Calculated properties

compound & space group & case & functional & remark & ΔHf [eV/atom] & observed \\
\hline
In3Ga2P4As & I-4m2 & - & DFT-HSE06 & - & -0.37 & - \\
CaPdRuGe2 & I-4m2 & - & DFT-PBEsol & - & -0.64 & - \\
Cd4Se2STe & P1 & P1 order with 60% unlike pairs & PET-OMat-S (machine-learned potential) & - & -0.57 & - \\
Al2SSe2 & Cc & - & optB88-vdW & - & -1.10 & - \\
IrNi3SiGe & P-6m2 & - & PET-OMat-S (machine-learned potential) & - & -0.28 & - \\
Fe14MnCo & I4/mmm & - & MACE-MPA-0 (machine-learned potential) & - & 0.02 & - \\
MoMnGaC & P-3m1 & - & DFT-PBEsol & - & -0.20 & - \\
Zn2Hg2STe3 & P3m1 & - & TM & - & -0.22 & - \\
Sn2Hg2ZnSe5 & I-4m2 & - & DFT-PBEsol & - & -0.21 & - \\
Fe4Co4PtNi & Amm2 & - & mBEEF & doubtful: it includes the strain energy of another functional's geometry & -0.12 & - \\
Au2In4Pb & I4mm & - & DFT (LDA) & doubtful: it includes the strain energy of another functional's geometry & -0.04 & - \\
Ni3Rh3Al2 & Pmmm & - & MACE-MPA-0 (machine-learned potential) & - & -0.47 & - \\
Cd4HgSTe4 & R3m & - & DFT-HSE06 & - & -0.54 & - \\
K2Ga3 & I4/mmm & - & r2SCAN+D3(BJ)-ATM & - & -0.24 & - \\
SrCo2Ga5 & Immm & - & DFT-r2SCAN & - & -0.30 & - \\
C6H14Cl4CoN2 & P21/c & - & r2SCAN+rVV10 & - & -0.39 & - \\
UAuGa & P63/mmc & - & SevenNet-0 (machine-learned potential) & - & -0.34 & - \\
Sn2Cd6Se6TeS & Imm2 & - & DFT-PBEsol & - & -0.44 & - \\
AgBiF4 & Pmn21 & - & AM05 & doubtful: it includes the strain energy of another functional's geometry & -1.94 & - \\
CoCuAl2 & Cmme & - & DFT (LDA) & doubtful: it includes the strain energy of another functional's geometry & -0.45 & - \\
ZnSnSeTe & I-4m2 & - & MACE-MPA-0 (machine-learned potential) & - & -0.26 & - \\
TaRhPtZn & I-4m2 & - & OFR2 & doubtful: it includes the strain energy of another functional's geometry & -0.61 & - \\
Li2N2C2SO & Pm & - & HSE06+D3(BJ) & doubtful: it includes the strain energy of another functional's geometry & -0.73 & - \\
B2Al2P3Sb & Cm & - & MACE-MPA-0+D3(BJ) (machine-learned potential) & - & -0.15 & - \\
HfVMo2N4 & P3m1 & - & PET-MAD-S 1.6 (machine-learned potential) & - & -0.91 & - \\
BaBi2Al2O7 & R32 & - & SCAN+rVV10 & doubtful: it includes the strain energy of another functional's geometry & -2.45 & - \\
NaPb2GaO4 & I-42m & - & DFT-PBEsol & - & -1.38 & - \\
ZrTaV6 & Amm2 & - & MACE-MPA-0 (machine-learned potential) & - & 0.11 & - \\
C8H6N2O2Se4 & P-1 & - & DFT-PBEsol & doubtful: it includes the strain energy of another functional's geometry & -0.07 & - \\
Hg2Al3GaTe8 & C2 & - & DFT-r2SCAN & - & -0.45 & - \\
B2 TiNi & Pm-3m & - & MS0 & - & -0.37 & formation enthalpy = -67 kJ/mol (B2) \\
KNiRhCl6 & P-31m & - & vdW-DF-cx & doubtful: it includes the strain energy of another functional's geometry & -1.19 & - \\